According to PBEsol on r2SCAN geometries, a Rh atom occupying a Si lattice site in cubic trinickel silicide [Pm-3m, cubic] (rich limits set by the pure elements or spontaneous vacancies, ignoring other compounds) (remark: not checked against measurements) has a solution energy (Ni-rich, Rh from bulk Rh) of 1.18 eV and a solution energy (Si-rich, Rh from bulk Rh) of 3.30 eV.
At the RPBE on rescaled r2SCAN geometries level, B bound to the Al vacancy in cubic Mo₃Al [Pm-3n, cubic] (B next to 12 Mo, including the vacancy's formation, B taken from B2H6 with release of H2, removed Al referred to the pure element) (remark: not checked against measurements) shows a solution energy (without zero-point energy) of 1.90 eV and a solution energy (with zero-point energy from r2SCAN) of 1.52 eV.